Computed values

r2SCAN with HSE06 band edges predicts that an Ag interstitial in sinoite (Si$_2$ON$_2$) (optimal growth conditions for doping, Ag at 0 eV on a chemical-potential scale where the pure element is 0) (remark: a lower state may be missing; not checked against measurements) has a formation energy with Fermi level at valence band top (charge +1) of -0.80 eV, a formation energy with Fermi level at valence band top (charge 0) of 4.18 eV, a formation energy with Fermi level at valence band top (charge -1) of 9.12 eV and a formation energy with Fermi level in mid gap of 2.51 eV.